First-principles data

Within r2SCAN, P on Si's site with added H near the interface of nitrided SiO2 on the polar faces of 4H-SiC (0.7 Å inside 4H-SiC at interface 1 with nitrided SiO2 (Si face, (0001))) (remark: one site in one model; one charge is only metastable; its depth differs with its charge; the same calculation in HSE06 missed its lab check) is found to have a +1/0 trap level above the valence band edge of 4H-SiC of -0.32 eV.